Relaxed structures from a DFT study of one HF molecule in amorphous GeSe2

They can include metastable forms, forms that only their symmetry keeps from distorting, and reference structures, such as a clean host or a free molecule. Many lattices were held, and may come from another functional. Learned potentials proposed many of the starting structures, and made any amorphous part.

A cell of the film with one added HF (1 F, 34 Ge, 1 H and 68 Se atoms), relaxed in r2SCAN+rVV10:
104
Lattice="14.4688 0.1733 -0.3084 0.1747 14.6776 0.3222 -0.3135 0.3205 15.156" pbc="T T T"
Ge 10.197 3.705 0.045
Ge 1.502 3.272 0.306
Se 0.717 5.533 0.428
Se 4.115 7.578 0.548
Se 11.569 9.032 0.597
Ge 2.421 9.219 0.598
Se 6.347 12.471 0.569
Ge 14.383 0.921 0.817
Se 12.219 4.717 0.831
Ge 4.877 14.386 1.007
Ge 6.851 2.939 1.236
Se 8.203 9.921 1.569
Se 0.376 13.047 1.591
Se 10.312 13.077 1.565
Se 12.244 1.456 1.772
Se 9.123 2.868 1.978
Se 6.05 5.095 1.957
Se 5.736 1.156 2.291
Se 1.549 2.003 2.324
Ge 10.159 8.705 2.491
Se 1.361 9.532 2.702
Se 9.397 6.515 2.823
Ge 5.63 11.948 2.753
Ge 11.561 5.541 2.947
Se 3.724 13.312 2.879
Se 5.255 9.61 3.068
Ge 9.118 11.685 3.059
Se 13.29 7.139 3.205
Ge 11.616 14.22 3.205
Ge 3.18 9.646 4.203
Ge 6.143 4.625 4.29
Se 7.347 12.565 4.333
Se 10.433 10.144 4.35
Se 9.925 0.287 4.548
Se 13.159 13.052 4.57
Se 11.528 3.957 4.724
Se 7.337 2.637 4.823
Se 3.971 4.01 5.101
Se 2.597 11.579 5.45
Ge 13.27 7.585 5.551
Se 3.406 7.758 5.592
Se 14.274 9.73 5.56
Se 7.049 6.442 5.655
Ge 5.312 2.296 6.041
Se 4.692 14.756 6.231
Ge 11.675 13.86 6.273
Se 11.075 7.611 6.438
Ge 10.594 5.311 6.458
Ge 1.528 8.297 6.947
Se 10.565 11.898 7.12
Se 8.299 5.213 7.163
Se 0.328 6.27 7.304
Se 12.544 0.642 7.423
Ge 3.136 11.362 7.753
Ge 3.269 0.216 7.939
Se 5.516 11.544 7.899
Ge 10.441 1.849 8.006
Se 2.126 2.304 7.967
Se 6.002 2.763 8.249
Se 11.772 4.13 8.234
Se 1.757 13.224 8.32
Se 2.246 9.461 8.894
Se 3.791 5.844 8.953
Se 12.778 9.302 9.004
Ge 3.9 3.468 9.065
Ge 9.808 12.355 9.322
Se 8.124 14.025 9.636
Ge 6.025 12.855 9.822
Se 8.865 10.257 9.879
Se 9.806 6.956 10.207
Se 10.94 1.312 10.373
Se 4.521 14.585 10.366
Ge 11.118 5.011 10.487
Se 11.713 12.942 10.611
Ge 11.916 7.917 10.723
Ge 12.84 10.877 10.768
Se 7.763 3.622 10.9
Ge 3.773 5.58 11.336
Se 13.14 5.962 11.276
Se 3.724 3.209 11.413
Ge 9.994 3.079 11.541
Se 0.554 11.473 11.503
Se 5.793 11.669 11.865
Ge 7.998 10.88 12.004
Se 2.081 6.962 12.224
Se 11.855 9.517 12.463
Se 5.621 6.448 12.6
Ge 7.19 4.706 12.933
F 1.337 13.91 13.196
Se 7.964 8.911 13.325
Se 9.368 12.242 13.456
Se 10.476 2.278 13.712
H 2.052 14.384 13.656
Ge 0.51 11.339 13.856
Se 3.452 0.869 13.994
Se 8.972 5.848 14.012
Se 6.487 2.78 14.081
Se -0.241 2.179 14.189
Ge 2.476 6.308 14.515
Se 0.164 9.022 14.498
Se 3.336 4.087 14.577
Se 13.24 12.819 14.627
Ge 9.33 10.255 14.702
Se 2.7 11.588 14.697

A cell of the film with one added HF (1 F, 34 Ge, 1 H and 68 Se atoms), relaxed in r2SCAN+rVV10:
104
Lattice="14.4688 0.1733 -0.3084 0.1747 14.6776 0.3222 -0.3135 0.3205 15.156" pbc="T T T"
Ge 10.229 3.722 0.012
Ge 1.617 3.049 0.534
Se 11.548 9.078 0.572
Se 6.371 12.459 0.552
Se 12.254 4.769 0.742
Ge 2.47 9.1 0.675
Se 4.189 7.482 0.754
Ge 14.386 0.765 0.906
Ge 4.853 14.366 0.935
Se 1 5.306 0.997
Ge 6.91 2.865 1.202
Se 10.281 13.121 1.549
Se 8.192 9.939 1.561
Se 0.225 12.876 1.619
Se 12.249 1.445 1.744
Se 6.192 5.083 1.828
Se 9.186 2.839 1.946
Se 5.73 1.127 2.244
Se 1.612 1.679 2.483
Ge 10.159 8.741 2.478
Ge 5.653 11.976 2.743
Se 9.435 6.536 2.81
Se 1.405 9.507 2.753
Ge 11.617 5.595 2.865
Se 3.745 13.317 2.86
Ge 9.108 11.711 3.039
Se 13.3 7.243 3.13
Se 5.299 9.639 3.093
Ge 11.565 14.254 3.201
Ge 6.138 4.653 4.167
Ge 3.235 9.695 4.233
Se 10.438 10.185 4.33
Se 7.362 12.595 4.329
Se 13.123 13.077 4.543
Se 9.906 0.337 4.565
Se 11.637 4.025 4.66
Se 7.276 2.658 4.778
Se 3.921 4.082 4.877
Se 2.622 11.657 5.417
Ge 13.322 7.642 5.485
Se 7.028 6.468 5.558
Se 3.479 7.829 5.642
Se 14.311 9.792 5.563
Se 4.435 0.191 5.85
Ge 5.211 2.413 5.958
Ge 11.683 13.919 6.263
Ge 10.627 5.371 6.358
Se 11.126 7.666 6.384
Se 8.325 5.246 7.029
Ge 1.571 8.358 6.95
Se 10.597 11.96 7.143
Se 0.367 6.312 7.224
Se 12.562 0.719 7.384
Ge 3.174 11.459 7.709
Se 5.559 11.678 7.827
Ge 3.246 0.314 7.911
Ge 10.438 1.907 7.939
Se 2.074 2.384 7.973
Se 5.918 3.004 8.132
Se 11.736 4.198 8.188
Se 1.777 13.287 8.337
Se 2.317 9.574 8.869
Se 12.649 9.34 9.012
Ge 3.828 3.542 9.107
Se 3.601 5.901 9.169
Ge 9.845 12.439 9.339
Se 8.172 14.115 9.657
Ge 6.058 12.953 9.768
H 0.006 8.107 9.87
Se 8.877 10.346 9.876
F 0.77 7.598 10.146
Se 9.677 6.999 10.16
Se 10.962 1.365 10.302
Se 4.586 14.715 10.299
Ge 10.995 5.044 10.429
Se 11.77 12.997 10.637
Ge 11.765 7.939 10.752
Ge 12.827 10.902 10.813
Se 7.69 3.534 10.873
Se 12.984 5.991 11.298
Se 3.743 3.103 11.439
Ge 9.945 3.081 11.49
Ge 3.654 5.474 11.53
Se 0.607 11.315 11.553
Se 5.778 11.766 11.809
Ge 7.969 10.948 11.993
Se 11.834 9.536 12.495
Se 1.966 6.714 12.613
Se 5.554 6.332 12.729
Ge 7.146 4.604 12.925
Se 7.931 8.961 13.291
Se 9.332 12.295 13.455
Se 10.542 2.324 13.647
Ge 0.547 11.145 13.909
Se 3.231 0.642 13.975
Se 8.913 5.81 13.967
Se 6.562 2.64 14.064
Se -0.202 2.108 14.338
Se 13.341 12.852 14.425
Se 0.164 8.882 14.628
Se 3.41 3.801 14.706
Ge 9.298 10.295 14.683
Se 2.737 11.455 14.717
Ge 2.617 6.063 14.829

A cell of the film with one added HF (1 F, 34 Ge, 1 H and 68 Se atoms), relaxed in r2SCAN+rVV10:
104
Lattice="14.2692 0.4928 0.2556 0.4714 14.204 0.0246 0.2429 0.0458 15.202" pbc="T T T"
Se 12.267 1.985 0.275
Ge 5.164 4.418 0.282
Se 6.707 6.182 0.274
Se 2.979 5.28 0.425
Se 10.61 5.382 0.38
Ge 3.202 9.084 0.829
Se 5.466 10.152 0.772
Se 1.716 11.31 0.879
Se 9.357 11.565 0.927
Ge 3.513 13.131 0.935
Se 1.577 0.812 1.456
Se 12.188 9.241 1.68
Ge 10.595 13.474 1.674
Ge 7.969 2.566 1.826
Se 8.852 7.976 2.242
Se 5.567 3.007 2.273
Ge 10.098 9.967 2.497
Se 8.245 0.413 2.713
Se 0.509 6.443 2.653
F 12.005 4.269 2.84
Ge 4.952 10.675 2.969
Se 12.58 13.323 3.029
Se 8.813 4.346 3.175
Se 4.347 12.967 3.189
Se 3.222 9.126 3.359
Se 5.341 6.808 3.52
H 12.452 4.292 3.682
Ge 13.078 8.385 3.697
Ge 6.537 4.723 3.881
Ge 7.262 8.186 3.975
Se 3.102 4.543 4.305
Se 6.794 10.442 4.477
Ge 0.977 5.401 4.736
Se 10.015 10.876 4.679
Ge 12.219 11.668 4.73
Se 14.075 10.218 4.801
Se 11.084 1.43 5.07
Se 11.404 7.384 5.067
Se 0.966 13.686 5.326
Se 13.591 4.285 5.605
Se 6.256 3.471 5.892
Se 8.189 7.197 5.961
Se 4.321 12.004 6.403
Se 10.236 3.15 6.467
Ge 3.963 3.914 6.46
Se 4.504 8.194 6.535
Se 0.688 6.875 6.573
Ge 13.118 14.559 6.596
Ge 12.818 6.316 6.652
Se 2.44 2.145 6.755
Se 12.154 12.412 6.986
Ge 2.12 12.521 7.073
Ge 6.702 8.271 7.447
Se 5.537 0.667 7.531
Se 1.437 10.313 7.613
Ge 3.82 10.094 7.754
Se 7.305 10.536 7.938
Se 9.502 14.031 8.259
Ge 10.306 1.833 8.447
Se 4.057 5.339 8.36
Ge 3.439 1.023 8.573
Se 11.559 6.046 8.625
Se 12.627 1.353 8.703
Ge 12.693 9.97 8.787
Se 0.537 3.834 9.06
Se 2.261 13.631 9.181
Ge 7.096 0.642 9.315
Se 6.883 7.4 9.645
Se 10.399 9.883 9.71
Ge 2.709 4.214 9.981
Ge 6.55 9.746 10.066
Se 4.215 10.235 10.086
Se 7.355 2.859 10.164
Ge 13.292 5.873 10.291
Se 13.37 11.826 10.332
Se 9.698 2.956 10.43
Se 14.108 8.13 10.538
Se 3.738 2.163 10.63
Se 6.381 13.199 10.557
Ge 11.308 11.312 11.29
Se 2.87 5.628 11.874
Se 12.323 4.634 12.046
Se 10.063 13.205 12.062
Se 8.826 5.764 12.237
Se 7.583 10.103 12.182
Ge 7.812 12.493 12.321
Se 1.647 9.517 12.492
Se 10.114 7.729 12.722
Ge 13.794 9.008 12.79
Se 0.982 13.517 12.974
Se 4.312 11.393 13.091
Se 0.862 2.967 13.42
Se 11.829 10.17 13.389
Ge 2.971 3.991 13.638
Ge 11.825 6.339 13.635
Se 5.128 2.912 13.726
Ge 2.053 11.519 13.706
Ge 4.734 13.734 13.739
Se 13.91 7.233 14.334
Se 7.145 13.411 14.358
Ge 8.776 5.045 14.491
Ge 0.542 0.952 14.703
Se 8.453 2.682 14.669
Se 11.724 14.373 14.838

A cell of the film with one added HF (1 F, 34 Ge, 1 H and 68 Se atoms), relaxed in r2SCAN+rVV10:
104
Lattice="14.2692 0.4928 0.2556 0.4714 14.204 0.0246 0.2429 0.0458 15.202" pbc="T T T"
Se 12.25 2.01 0.251
Ge 5.14 4.412 0.286
Se 6.681 6.18 0.281
Se 2.945 5.256 0.405
Se 10.596 5.345 0.397
Ge 3.249 9.096 0.825
Se 5.504 10.177 0.77
Se 1.74 11.302 0.889
Se 9.37 11.571 0.918
Ge 3.497 13.162 0.923
Se 1.548 0.827 1.444
F 13.543 4.588 1.402
Se 12.195 9.228 1.678
Ge 10.592 13.488 1.674
Ge 7.945 2.558 1.828
H 13.868 5.303 1.943
Se 8.838 7.995 2.231
Se 5.551 3.016 2.287
Ge 10.105 9.974 2.488
Se 8.234 0.409 2.721
Se 0.602 6.546 2.704
Ge 4.983 10.721 2.958
Se 12.581 13.342 3.023
Se 8.808 4.339 3.16
Se 4.356 13.005 3.172
Se 3.27 9.148 3.36
Se 5.328 6.847 3.518
Ge 13.082 8.425 3.716
Ge 6.532 4.746 3.89
Ge 7.256 8.218 3.97
Se 3.109 4.549 4.304
Se 6.808 10.477 4.483
Se 10.029 10.886 4.67
Ge 12.229 11.693 4.73
Ge 0.982 5.382 4.774
Se 14.101 10.259 4.786
Se 11.071 1.439 5.077
Se 11.418 7.428 5.086
Se 0.964 13.698 5.335
Se 13.544 4.312 5.498
Se 6.268 3.478 5.897
Se 8.188 7.213 5.945
Se 4.298 11.999 6.386
Se 10.225 3.153 6.477
Ge 3.974 3.919 6.456
Se 4.51 8.204 6.533
Ge 12.825 6.291 6.643
Se 0.686 6.866 6.596
Ge 13.113 14.574 6.599
Se 2.452 2.148 6.746
Se 12.164 12.421 6.989
Ge 2.108 12.524 7.082
Ge 6.707 8.278 7.447
Se 5.553 0.633 7.509
Se 1.43 10.316 7.631
Ge 3.814 10.097 7.755
Se 7.305 10.541 7.95
Se 4.038 5.364 8.341
Se 9.51 14.025 8.268
Ge 10.299 1.835 8.457
Ge 3.461 1.016 8.553
Se 11.564 6.02 8.621
Se 12.622 1.363 8.709
Ge 12.685 9.936 8.801
Se 0.543 3.813 9.056
Se 2.273 13.641 9.183
Ge 7.095 0.63 9.308
Se 6.885 7.394 9.64
Se 10.397 9.843 9.733
Ge 2.719 4.208 9.963
Ge 6.547 9.738 10.071
Se 4.212 10.23 10.087
Se 7.336 2.847 10.163
Ge 13.293 5.847 10.29
Se 13.363 11.799 10.338
Se 9.681 2.958 10.435
Se 14.105 8.108 10.546
Se 3.789 2.171 10.596
Se 6.38 13.186 10.55
Ge 11.305 11.282 11.306
Se 2.885 5.618 11.858
Se 12.316 4.599 12.04
Se 10.062 13.179 12.07
Se 7.577 10.092 12.189
Se 8.827 5.749 12.256
Ge 7.805 12.483 12.321
Se 1.657 9.481 12.525
Se 10.134 7.699 12.75
Ge 13.802 8.973 12.805
Se 0.935 13.482 12.985
Se 4.301 11.397 13.091
Se 0.899 2.911 13.31
Se 11.842 10.145 13.407
Ge 2.969 3.97 13.612
Se 5.133 2.907 13.728
Ge 11.837 6.287 13.652
Ge 2.042 11.506 13.712
Ge 4.726 13.742 13.725
Se 13.924 7.182 14.333
Se 7.135 13.419 14.35
Ge 8.754 5.038 14.51
Ge 0.526 0.964 14.68
Se 8.429 2.674 14.673
Se 11.713 14.387 14.836

A cell of the film with one added HF (1 F, 34 Ge, 1 H and 68 Se atoms), relaxed in r2SCAN+rVV10:
104
Lattice="14.2692 0.4928 0.2556 0.4714 14.204 0.0246 0.2429 0.0458 15.202" pbc="T T T"
Ge 5.179 4.434 0.275
Se 6.729 6.195 0.265
Se 2.995 5.303 0.414
Se 10.629 5.414 0.396
Ge 3.248 9.097 0.805
Se 5.485 10.219 0.772
Se 1.715 11.289 0.87
Se 9.363 11.582 0.918
Ge 3.489 13.132 0.94
Se 1.521 0.79 1.456
Se 12.18 9.238 1.68
Ge 10.589 13.49 1.682
Ge 7.961 2.577 1.832
Se 8.819 8.013 2.226
Se 5.566 3.036 2.267
Ge 10.097 9.982 2.49
Se 8.234 0.423 2.719
Se 0.507 6.462 2.65
Ge 4.96 10.711 2.972
Se 12.579 13.336 3.019
Se 8.817 4.349 3.174
Se 4.296 12.982 3.206
Se 3.256 9.119 3.343
Se 5.314 6.858 3.494
Ge 13.077 8.398 3.706
Ge 6.533 4.768 3.886
Ge 7.243 8.225 3.972
Se 3.085 4.557 4.302
Se 6.789 10.48 4.489
Ge 0.939 5.381 4.733
Se 10.021 10.897 4.671
Ge 12.23 11.68 4.722
Se 14.102 10.249 4.757
Se 11.046 1.428 5.111
Se 11.405 7.461 5.12
Se 0.972 13.694 5.322
Se 13.522 4.303 5.535
Se 6.232 3.443 5.851
Se 8.161 7.181 5.925
Ge 3.953 3.913 6.445
Se 4.327 12.011 6.42
Se 10.175 3.124 6.515
Se 4.505 8.192 6.547
Se 0.682 6.865 6.568
Ge 13.125 14.569 6.595
Ge 12.814 6.297 6.654
Se 2.436 2.141 6.757
Se 12.181 12.411 6.984
Ge 2.119 12.524 7.071
Se 5.547 0.699 7.528
Ge 6.71 8.25 7.454
Se 1.433 10.315 7.601
Ge 3.815 10.092 7.756
Se 7.296 10.522 7.946
F 8.256 4.957 8.192
Se 9.519 13.974 8.26
Se 4.098 5.312 8.363
Ge 10.314 1.784 8.476
Ge 3.439 1.028 8.578
Se 11.555 6.013 8.636
Se 12.642 1.346 8.711
H 7.791 4.279 8.674
Ge 12.69 9.957 8.782
Se 0.553 3.842 9.047
Se 2.264 13.632 9.182
Ge 7.103 0.57 9.301
Se 6.896 7.402 9.659
Se 10.395 9.858 9.706
Ge 2.72 4.214 9.977
Ge 6.528 9.733 10.071
Se 4.196 10.233 10.088
Se 7.404 2.735 10.331
Ge 13.298 5.872 10.279
Se 13.354 11.823 10.325
Se 9.761 2.803 10.535
Se 14.117 8.132 10.525
Se 3.74 2.159 10.639
Se 6.357 13.178 10.556
Ge 11.295 11.294 11.281
Se 2.882 5.639 11.863
Se 12.359 4.631 12.055
Se 10.046 13.183 12.064
Se 8.872 5.737 12.239
Se 7.568 10.09 12.187
Ge 7.796 12.476 12.323
Se 1.655 9.524 12.471
Se 10.137 7.718 12.722
Ge 13.805 9.011 12.775
Se 0.965 13.504 12.96
Se 4.315 11.41 13.093
Se 0.884 2.971 13.402
Se 11.835 10.162 13.382
Ge 2.987 4.009 13.632
Ge 11.858 6.34 13.637
Se 5.143 2.93 13.717
Ge 2.052 11.518 13.697
Ge 4.721 13.752 13.749
Se 13.936 7.247 14.331
Se 7.138 13.44 14.342
Ge 8.798 5.046 14.499
Ge 0.536 0.952 14.675
Se 8.476 2.687 14.678
Se 11.711 14.367 14.833
Se 12.495 2.055 15.389

A cell of the film with one added HF (1 F, 34 Ge, 1 H and 68 Se atoms), relaxed in r2SCAN+rVV10:
104
Lattice="14.2692 0.4928 0.2556 0.4714 14.204 0.0246 0.2429 0.0458 15.202" pbc="T T T"
Ge 5.152 4.403 0.284
Se 6.725 6.171 0.326
Se 2.983 5.3 0.398
Se 10.637 5.402 0.41
Ge 3.277 9.087 0.792
Se 5.529 10.181 0.778
Se 1.755 11.289 0.873
Se 9.359 11.571 0.918
Ge 3.53 13.131 0.93
Se 1.565 0.794 1.438
Se 12.179 9.242 1.683
Ge 10.593 13.48 1.68
Ge 7.954 2.561 1.829
Se 5.557 3.012 2.273
Se 8.83 7.991 2.262
Ge 10.094 9.976 2.495
Se 0.513 6.468 2.645
Se 8.229 0.407 2.711
Ge 4.984 10.691 2.97
Se 12.577 13.335 3.03
Se 8.806 4.336 3.168
Se 4.338 12.968 3.196
Se 3.272 9.107 3.338
Se 5.312 6.841 3.522
Ge 13.085 8.402 3.705
Ge 6.525 4.742 3.906
Ge 7.245 8.202 4.003
Se 3.084 4.533 4.289
Se 6.794 10.459 4.514
Ge 0.942 5.372 4.721
Se 10.016 10.897 4.671
Ge 12.228 11.674 4.73
Se 14.105 10.252 4.764
Se 11.059 1.434 5.088
Se 11.406 7.459 5.106
Se 0.944 13.671 5.342
Se 13.516 4.301 5.517
Se 6.233 3.435 5.883
Se 8.168 7.182 5.976
Ge 3.936 3.896 6.442
Se 4.297 11.993 6.409
Se 10.227 3.162 6.48
Ge 12.818 6.297 6.636
Se 0.687 6.857 6.556
Se 4.503 8.194 6.559
Ge 13.097 14.56 6.61
Se 2.407 2.134 6.75
Se 12.134 12.41 6.989
Ge 2.097 12.501 7.087
Se 5.513 0.653 7.523
Ge 6.696 8.251 7.49
Se 1.432 10.289 7.627
Ge 3.818 10.09 7.781
Se 7.292 10.512 7.995
Se 4.032 5.326 8.336
Se 9.479 14.046 8.256
Ge 10.284 1.844 8.458
Ge 3.415 1.014 8.566
Se 11.549 6.054 8.617
Se 12.602 1.35 8.72
Ge 12.688 9.967 8.784
Se 0.509 3.831 9.047
Se 2.24 13.623 9.188
Ge 7.071 0.653 9.308
Se 6.832 7.372 9.688
Se 10.401 9.875 9.731
Ge 2.683 4.208 9.96
Se 7.324 2.876 10.146
Ge 6.524 9.717 10.122
Se 4.197 10.239 10.114
Ge 13.276 5.878 10.281
Se 13.383 11.816 10.334
Se 9.665 2.968 10.438
Se 14.107 8.13 10.529
Se 3.715 2.16 10.619
Se 6.379 13.202 10.557
Ge 11.319 11.314 11.293
Se 2.876 5.644 11.833
Se 10.084 13.22 12.045
Se 12.317 4.647 12.053
Se 7.587 10.127 12.218
Se 8.827 5.799 12.283
Ge 7.833 12.509 12.307
Se 1.679 9.496 12.497
Se 10.133 7.76 12.779
Ge 13.816 9.014 12.78
F 5.425 7.719 13.011
Se 0.985 13.486 12.958
Se 4.35 11.381 13.105
Se 0.885 2.965 13.389
Se 11.855 10.181 13.398
Ge 2.982 4.022 13.599
Ge 11.852 6.349 13.65
Se 5.144 2.945 13.691
H 5.957 7.291 13.666
Ge 2.084 11.505 13.697
Ge 4.753 13.731 13.729
Se 13.935 7.243 14.333
Se 7.168 13.444 14.341
Ge 8.807 5.042 14.519
Ge 0.565 0.943 14.664
Se 8.467 2.686 14.674
Se 11.721 14.366 14.835
Se 12.525 2.04 15.399

A cell of the film with one added HF (1 F, 34 Ge, 1 H and 68 Se atoms), relaxed in r2SCAN+rVV10:
104
Lattice="14.2692 0.4928 0.2556 0.4714 14.204 0.0246 0.2429 0.0458 15.202" pbc="T T T"
Ge 5.132 4.385 0.312
Se 10.562 5.366 0.34
Se 6.687 6.148 0.296
Se 2.954 5.276 0.406
F 0.956 8.396 0.516
Ge 3.684 9.281 0.63
Se 5.832 10.506 0.815
Se 1.951 11.329 0.9
Se 9.402 11.571 0.906
Ge 3.628 13.214 0.924
Se 1.567 0.817 1.408
Se 12.229 9.246 1.662
Ge 10.615 13.477 1.692
Ge 7.94 2.546 1.861
Se 8.842 8.001 2.215
Se 5.551 3.008 2.314
Ge 10.144 9.96 2.466
Se 8.245 0.384 2.731
Se 0.561 6.425 2.689
Ge 5.123 10.842 2.988
Se 12.626 13.332 3.006
Se 8.826 4.314 3.173
Se 3.464 9.159 3.19
Se 4.347 13.067 3.24
Se 5.307 6.938 3.453
Ge 13.136 8.388 3.68
Ge 6.541 4.796 3.9
Ge 7.266 8.246 3.951
Se 3.116 4.589 4.324
Se 6.877 10.496 4.56
Se 10.086 10.889 4.641
Se 14.184 10.239 4.712
Ge 12.302 11.656 4.697
Ge 0.946 5.348 4.763
Se 11.101 1.401 5.057
Se 11.438 7.477 5.089
Se 0.997 13.675 5.336
Se 13.514 4.276 5.548
Se 6.271 3.508 5.909
Se 8.178 7.187 5.907
Se 10.24 3.117 6.448
Se 4.33 11.962 6.44
Ge 3.972 3.928 6.457
Se 4.502 8.172 6.508
Ge 12.812 6.289 6.631
Se 0.678 6.836 6.597
Ge 13.139 14.54 6.59
Se 2.44 2.157 6.734
Se 12.197 12.381 6.96
Ge 2.125 12.496 7.088
Ge 6.701 8.238 7.425
Se 5.511 0.657 7.462
Se 1.432 10.285 7.606
Ge 3.806 10.043 7.762
Se 7.283 10.5 7.953
Se 9.49 13.988 8.178
Ge 10.29 1.787 8.415
Se 4.019 5.361 8.355
Ge 3.435 1.016 8.542
Se 11.534 6.03 8.601
Se 12.608 1.31 8.708
Ge 12.723 9.908 8.745
Se 0.531 3.784 9.04
Ge 7.081 0.592 9.227
Se 2.267 13.623 9.183
Se 6.889 7.343 9.616
Se 10.419 9.848 9.646
Ge 2.698 4.2 9.96
Se 7.32 2.791 10.121
Ge 6.54 9.68 10.069
Se 4.193 10.138 10.096
Ge 13.265 5.81 10.251
Se 13.432 11.717 10.345
Se 9.664 2.904 10.393
Se 14.104 8.075 10.513
Se 6.385 13.132 10.461
Se 3.759 2.157 10.595
Ge 11.326 11.255 11.242
Se 2.873 5.613 11.858
Se 12.268 4.524 11.966
Se 10.105 13.177 11.966
Se 8.74 5.643 12.222
Se 7.597 10.088 12.166
Ge 7.848 12.483 12.216
Se 10.031 7.615 12.63
Se 1.646 9.369 12.733
Ge 13.729 8.924 12.755
Se 0.951 13.447 12.956
Se 4.359 11.382 13.087
Se 0.878 2.932 13.343
Se 11.773 10.094 13.342
Ge 11.743 6.23 13.535
Ge 2.969 3.983 13.622
Se 5.12 2.897 13.733
Ge 2.108 11.529 13.723
Ge 4.788 13.76 13.679
Se 7.218 13.503 14.213
Se 13.8 7.112 14.258
Ge 8.715 4.98 14.497
Ge 0.55 0.936 14.646
Se 8.414 2.626 14.698
H 1.402 8.669 14.804
Se 11.713 14.348 14.831
Se 12.509 2.036 15.355

A cell of the film with one added HF (1 F, 34 Ge, 1 H and 68 Se atoms), relaxed in r2SCAN+rVV10:
104
Lattice="14.2692 0.4928 0.2556 0.4714 14.204 0.0246 0.2429 0.0458 15.202" pbc="T T T"
Se 12.229 2.001 0.25
Ge 5.147 4.454 0.276
Se 6.703 6.205 0.309
Se 2.958 5.306 0.423
Se 10.612 5.406 0.43
Se 5.43 10.117 0.796
Ge 3.17 9.05 0.88
Se 1.683 11.29 0.915
Se 9.327 11.564 0.925
Ge 3.471 13.128 0.973
Se 1.51 0.786 1.506
Se 12.148 9.25 1.699
Ge 10.549 13.478 1.69
Ge 7.919 2.558 1.835
Se 5.524 3.019 2.264
Se 8.802 7.982 2.264
Ge 10.056 9.971 2.506
Se 8.188 0.404 2.719
Se 0.475 6.469 2.66
Ge 4.93 10.668 2.989
Se 12.534 13.339 3.043
Se 8.771 4.323 3.194
Se 4.325 12.959 3.218
Se 3.2 9.12 3.407
Se 5.298 6.806 3.548
Ge 13.05 8.406 3.721
Ge 6.488 4.712 3.905
Ge 7.224 8.179 4.012
Se 3.037 4.524 4.306
Se 6.758 10.435 4.514
Ge 0.899 5.373 4.737
Se 9.969 10.902 4.678
Ge 12.181 11.675 4.738
Se 14.062 10.259 4.78
Se 11.027 1.422 5.108
Se 11.369 7.47 5.123
Se 0.912 13.644 5.355
Se 13.465 4.309 5.534
Se 6.192 3.433 5.896
Se 8.156 7.175 5.991
Se 4.272 11.97 6.431
Se 10.19 3.139 6.512
Ge 3.893 3.88 6.454
Se 0.649 6.861 6.571
Se 4.482 8.163 6.579
Ge 13.068 14.543 6.627
Ge 12.777 6.307 6.656
Se 2.375 2.107 6.76
Se 12.09 12.398 7.001
Ge 2.067 12.475 7.1
Ge 6.677 8.239 7.498
Se 5.487 0.645 7.553
Se 1.404 10.261 7.643
Ge 3.788 10.062 7.788
Se 7.266 10.502 8.003
Se 9.451 14.013 8.29
Se 4 5.289 8.364
Ge 10.258 1.812 8.483
Ge 3.381 0.991 8.583
Se 11.508 6.065 8.638
Se 12.579 1.331 8.736
Ge 12.639 9.973 8.792
Se 0.459 3.824 9.033
Se 2.209 13.594 9.2
Ge 7.044 0.627 9.34
Se 6.84 7.355 9.695
Se 10.36 9.859 9.753
Ge 2.627 4.174 9.97
Ge 6.509 9.698 10.128
Se 4.179 10.204 10.12
Se 7.308 2.849 10.178
Ge 13.241 5.867 10.294
Se 13.322 11.829 10.337
Se 9.648 2.927 10.471
Se 14.068 8.125 10.544
Se 3.651 2.129 10.644
Se 6.339 13.183 10.589
Ge 11.275 11.301 11.315
Se 2.798 5.607 11.842
Se 12.312 4.634 12.077
Se 10.027 13.187 12.096
Se 7.527 10.088 12.245
Se 8.835 5.769 12.289
Se 1.599 9.595 12.429
Ge 7.774 12.476 12.35
Se 10.114 7.736 12.778
Ge 13.779 8.994 12.797
H 3.677 8.379 13.005
Se 0.936 13.514 13.01
Se 4.286 11.437 13.119
F 4.534 8.032 13.197
Se 0.848 2.967 13.449
Se 11.835 10.178 13.417
Ge 2.951 4.015 13.639
Se 5.122 2.963 13.707
Ge 11.833 6.34 13.67
Ge 2.035 11.539 13.749
Ge 4.704 13.771 13.785
Se 13.92 7.243 14.363
Se 7.116 13.423 14.383
Ge 8.769 5.056 14.544
Ge 0.515 0.954 14.73
Se 8.448 2.694 14.685
Se 11.685 14.374 14.854
